Computed values

Compound  System  Method  Remark  C_Q(¹⁷O) [MHz]  EFG asymmetry parameter η
amorphous InGaZnO4  O atom (bonded to 1 Ga and 2 Zn; 3.43 Å from the defect) at an O vacancy (charge 0; the missing O was bonded to 1 Ga and 2 Zn; nearest metals Zn at 1.8 Å, Zn at 2.4 Å, Ga at 3.5 Å, Zn at 3.6 Å and Zn at 3.6 Å)  r2SCAN  such values missed their lab check; a learned potential made the glass; it may ionize in a larger cell; includes a lasting rearrangement of the glass  4.37  0.40